Computed values

| Crystal | Case | Functional | Remark | Thermochemical threshold energy at 0 K [eV] |
|---|---|---|---|---|
| gas-phase dissociative electron attachment e⁻ + Si(iPr)Cl2 → SiCl2 + iPr⁻ | - | r²SCAN-D4//ωB97X-D3(BJ) | not checked against measurements | 2.22 |
| gas-phase dissociative ionization e⁻ + GaF3(PMe3) → GaF2(PMe3)⁺ + F + 2 e⁻ | - | ωB97M-V//ωB97X-D3(BJ) | not checked against measurements | 11.78 |
| gas-phase dissociative electron attachment e⁻ + SiH3(NEt2) → SiH3⁻ + NEt2 | - | ωB97M-V//ωB97X-D3(BJ) | not checked against measurements | 2.33 |
| reaction ZrI$_{4}$(g) + e⁻ → ZrI$_{3}$⁺(g) + I(g) + 2e⁻ | - | CCSD(T)//ωB97X-D3(BJ) | not checked against measurements; includes a large, rough spin-orbit shift | 10.74 |
| the gas-phase dissociative electron attachment e⁻ + HfCpH → HfH⁻ + Cp | - | PBE0-D3(BJ)//ωB97X-D3(BJ) | not checked against measurements; a ground state's spin is unsure; a structure keeps a stray imaginary mode | 4.17 |
| gas-phase dissociative ionization e⁻ + WO2H(OiPr) → WO2(OiPr)⁺ + H + 2 e⁻ | - | B2GP-PLYP-D3(BJ)//ωB97X-D3(BJ) | not checked against measurements | 11.73 |
| the gas-phase dissociative electron attachment e⁻ + Bi(SiH3) → Bi⁻ + SiH3 | - | PBE0-D3(BJ)//ωB97X-D3(BJ) | not checked against measurements | 0.93 |
| fragmentation of gas-phase CF$_{3}$CF=CH$_{2}$ into neutral CH$_{2}$CFCF$_{2}$ and the atomic fluorine anion upon electron capture | parent molecule: 2,3,3,3-tetrafluoropropene | r²SCAN-D4//ωB97X-D3(BJ) | not checked against measurements | 1.47 |
| gas-phase dissociative electron attachment e⁻ + MoCl3(NCMe)2 → MoCl2(NCMe)2 + Cl⁻ | NCMe: acetonitrile | PBE0-D3(BJ)//ωB97X-D3(BJ) | not checked against measurements | -0.12 |
| gas-phase ion-pair dissociation e⁻ + SF$_{5}$Cl → SF$_{4}$Cl⁺ + F⁻ + e⁻ | - | PBE0-D3(BJ)//ωB97X-D3(BJ) | not checked against measurements | 9.92 |
| the gas-phase ion-pair formation e⁻ + CF2ClI → CFClI⁺ + F⁻ + e⁻ | - | B2GP-PLYP-D3(BJ)//ωB97X-D3(BJ) | not checked against measurements | 9.19 |
| gas-phase dissociative ionization e⁻ + AuMe(NH3) → AuMe⁺ + NH3 + 2 e⁻ | - | B2GP-PLYP-D3(BJ)//ωB97X-D3(BJ) | not checked against measurements | 10.72 |
| gas-phase dissociative electron attachment e⁻ + Ga(OiPr)2 → Ga(OiPr) + OiPr⁻ | - | ωB97M-V//ωB97X-D3(BJ) | not checked against measurements | -0.22 |
| PH$_{3}$⁺ + W(CO) + 2e⁻ fragmentation channel of gas-phase W(CO)(PH$_{3}$) under electron impact | - | ωB97M-V//ωB97X-D3(BJ) | not checked against measurements; a ground state's spin is unsure | 11.18 |
| gas-phase dissociative electron attachment e⁻ + Si(nPr)F2 → SiF2⁻ + nPr | - | r²SCAN-D4//ωB97X-D3(BJ) | not checked against measurements | 1.26 |
| the gas-phase dissociative ionization e⁻ + AsCl → As⁺ + Cl + 2 e⁻ | - | CCSD(T)//ωB97X-D3(BJ) | not checked against measurements; an atom's spin-orbit lowering may be too small | 12.77 |
| the gas-phase dissociative ionization e⁻ + TiCl3(OSiMe3) → TiCl3 + OSiMe3⁺ (rearranged) + 2 e⁻ | - | B2GP-PLYP-D3(BJ)//ωB97X-D3(BJ) | not checked against measurements | 11.01 |
| gas-phase electron-impact dissociative ionization e + In(OH)$_{3}$ → In(OH)$_{2}$⁺ + OH + 2e | - | r²SCAN-D4//ωB97X-D3(BJ) | not checked against measurements | 11.12 |
| reaction ICl$_{3}$(g) + e⁻ → ICl$_{2}$⁺(g) + Cl(g) + 2e⁻ | - | PBE0-D3(BJ)//ωB97X-D3(BJ) | not checked against measurements | 10.66 |
| the gas-phase dissociative electron attachment e⁻ + VO(OMe)3 → VO(OMe)2⁻ + OCH3 | - | B2GP-PLYP-D3(BJ)//ωB97X-D3(BJ) | not checked against measurements | 3.25 |
| gas-phase electron-impact dissociative ionization e + Mn(OH)$_{2}$ → Mn(OH)⁺ + OH + 2e | - | CCSD(T)//ωB97X-D3(BJ) | not checked against measurements | 11.96 |
| the gas-phase dissociative ionization e⁻ + LaHEt2 → LaEt2 + H⁺ + 2 e⁻ | - | r²SCAN-D4//ωB97X-D3(BJ) | not checked against measurements | 16.51 |
| gas-phase dissociative ionization e⁻ + SnCl(OMe) → Sn(OMe) + Cl⁺ + 2 e⁻ | - | PBE0-D3(BJ)//ωB97X-D3(BJ) | not checked against measurements | 17.14 |
| the gas-phase dissociative ionization e⁻ + n-C3F7I → CF3CF2CFI⁺ + F + 2 e⁻ | parent molecule: heptafluoro-1-iodopropane | ωB97M-V//ωB97X-D3(BJ) | - | 13.36 |